DFT results

Task: estimate the DFT-PBE result for ordered Hf0.5Zr0.5NbN2 [P2/m] (remark: doubtful: it includes the strain energy of another functional's geometry).
Answer: formation enthalpy -1.4 eV/atom

Q: What does DFT-r2SCAN give for NbRhCoAg [Pmmm] (+1% (001) biaxial strain)?
A: The maximum distance from Ag to its first-shell neighbors is 2.852 Å and the εzz (z normal to the (001) plane) is -1.024 %.

Task: estimate the DFT-r2SCAN result for ordered GaP0.25Sb0.75 [Pmm2].
Answer: formation enthalpy -0.3 eV/atom

Task: estimate the DFT-PBEsol result for BaPb2Sn3O9 [P4/mmm].
Answer: CBM effective mass 0.18 m_e

Task: estimate the DFT-PBE result for FeCoNi [P3m1] (+0.5% (0001) biaxial strain).
Answer: εzz (z normal to the (0001) plane) -0.327 %

Q: What does DFT-PBEsol give for ordered Ge0.25Si0.75 [Cm] (+1% [100] uniaxial strain)?
A: The maximum distance from Si to its first-shell neighbors is 2.427 Å and the average transverse strain is -0.212 %.

Q: What does DFT-PBEsol give for ZrGeO4 [Cmmm] (+1% uniaxial strain along [100])?
A: The lowest q = 0 optical phonon frequency ν_opt (minus sign if imaginary) is 130.1 1/cm, the mean clamped-ion dielectric constant is 4.951 and the directionally averaged long-wavelength refractive index is 2.225.

Q: What does PW91 give for LuBa2Cu3O6 [P4/mmm] (+1.6% [001] uniaxial strain)?
A: The calculated band-gap energy is 0.0 eV.

Q: What does PBE+U give for RbLiCrO3 [Cmcm]?
A: The a-axis length is 5.625 Å, the length of lattice vector b is 10.32 Å and the c lattice constant is 5.498 Å.

Task: estimate the DFT-r2SCAN result for HgIn [R-3m] (+1.2% (0001) biaxial strain).
Answer: N(E) within ~0.2 eV of EF 0.429 states/eV per atom and mean Fermi velocity ⟨vF⟩ 12.73 10⁵ m/s

Q: What does DFT-PBE give for Li5TaO5 [C2/m] (+0.75% [100] uniaxial strain)?
A: The maximum distance from O to its first-shell neighbors is 2.148 Å and the average transverse strain is -0.124 %.

Q: What does SCAN give for Hf3Sn2Se6Te4 [P3m1]?
A: The calculated band-gap energy is 0.0 eV.

Q: What does r2SCAN+D3(BJ) give for ordered Ge0.75Si0.25O2 [R-3] (-1.2% (0001) biaxial strain)?
A: The hole conductivity effective mass (directional harmonic mean) is 1.219 m_e.

Q: What does DFT-PBE give for Pr3Ni3Bi4 [I-43d]?
A: The a-axis length is 9.910 Å.

Task: estimate the RPBE result for Li2NbOsSe6 [R3].
Answer: calculated band-gap energy 0.0 eV

Task: estimate the MS2 result for TiV [Pm-3m] (remark: doubtful).
Answer: formation enthalpy 0.2 eV/atom